First-principles data

Zr2VSe6 (C2/m) / DFT (LDA) / magnetization M: 0.12 μB/atom
VPd₆CuAu (Cm, #8) / DFT (r2SCAN) / magnetization M: 0.18 μB/atom
ErRu2Si2 (I4/mmm) / DFT (r2SCAN) / magnetization M: 0.60 μB/atom
CeZn₂Al₂ (I4/mmm, #139), (100) face, 4.2 Å film / DFT (r2SCAN) / magnetization M: 0.28 μB/atom
Rb₂VSe₅ (C2, #5), (001) face, 9.8 Å film / DFT (PBEsol) (remark: not the ground state) / magnetization M: 0.00 μB/atom
VSn₂S₅Se (Cm, #8), 2D sheet, 2 layers / r2SCAN+D3(BJ) / magnetization M: 0.11 μB/atom
Li₃CeBi₂ (P-3m1, #164), (10-10) face, 12.1 Å film / DFT (r2SCAN) / magnetization M: 0.17 μB/atom
La₄Al₃FeC₄N₄ (I-42m, #121) / DFT (r2SCAN) / magnetization M: 0.10 μB/atom
Pt2NiAg (R-3m), (11-20) surface, 4.1 Å film / HISS (remark: doubtful: the run may have ended in a false, metastable or unconverged electronic or spin state) / magnetization M: 0.52 μB/atom
CoNi₂Al₂ (R-3m, #166) / DFT (r2SCAN) / magnetization M: 0.22 μB/atom
FeSb₂O₆ (P4₂/mnm, #136), (100) face, 4.7 Å film / N12 / magnetization M: 0.46 μB/atom
ZrTaRu, (110) film, about 11 Å thick, with Co for the outermost Ru / DFT (PBEsol) / magnetization M: 0.02 μB/atom
La₂NiTiO₆ (P2₁/c, #14), (010) face, 8.3 Å film / DFT (PBEsol) / magnetization M: 0.20 μB/atom
FeRh₂Al₈ (Immm, #71), (001) face, 5.3 Å film / DFT (PBEsol) (remark: not the ground state; doubtful) / magnetization M: 0.03 μB/atom
WIr₃Co₂, film with its surfaces parallel to the (110) planes, about 8 Å thick (on the ordered crystal's own axes), with Ni for the outermost Co / DFT (r2SCAN) / magnetization M: 0.54 μB/atom
hematite (ferric oxide), (11-20) face, 9.4 Å film / DFT (PBEsol) / magnetization M: 0.80 μB/atom
PtNi2 (C2/m) / hybrid DFT (HSE06) / magnetization M: 0.80 μB/atom
TiRh₂Co (C2/m, #12) / DFT (LDA) / magnetization M: 0.00 μB/atom
SrRuFeGe2 (I-4m2), (100) surface, 4.1 Å film / DFT (r2SCAN) / magnetization M: 0.62 μB/atom
MgZn2-type Mg₂Eu, (10-10) face, 16.2 Å film / DFT (r2SCAN) / magnetization M: 2.55 μB/atom
Fe2CoNi3 (Cmmm), (100) surface, 6.9 Å film / DFT (r2SCAN) / magnetization M: 1.68 μB/atom
barium cobaltite (BaCoO₃) (Cmcm, #63), (100) face, 11.4 Å film / HSEsol / magnetization M: 0.60 μB/atom
ZrFeSb (P63mc), (10-10) surface, 11.2 Å film / GAM / magnetization M: 0.64 μB/atom
Ti₃VTe₈ (R-3m, #166), 2D sheet, 1 layer / r2SCAN+D3(BJ) / magnetization M: 0.14 μB/atom
Ti₃Rh₆FeCo₂ (C2/m, #12) / GAM (remark: not the ground state; doubtful: it relaxed to a cell whose proportions differ from the given one's by over 8%) / magnetization M: 0.73 μB/atom
La2Rh, (11-20) film, about 8 Å thick, with Ce for the outermost La / DFT (PBEsol) / magnetization M: 0.39 μB/atom
V2O3 (R-3) / vdW-DF / magnetization M: 0.24 μB/atom
MnSb2 (Pa-3), (111) surface, 11.2 Å film / MS-PBEl / magnetization M: 1.07 μB/atom
Co₂Pt, film with its surfaces parallel to the (110) planes, about 7 Å thick ({100} on the underlying cubic axes), with Rh for the outermost Co / DFT (r2SCAN) / magnetization M: 1.08 μB/atom
CoNi (Pnma), (010) surface, 7.9 Å film / HSE03 / magnetization M: 1.41 μB/atom
Ti₆Al₂C (Fm-3m, #225), (111) face, 18.9 Å film / rev-vdW-DF2 / magnetization M: 0.16 μB/atom
CoPd (R-3m, #166), (10-11) face, 9.1 Å film / hybrid DFT (HSE06) (remark: doubtful: the cells may be in different spin or electronic states, so their differences needn't come from the stated change) / magnetization M: 1.20 μB/atom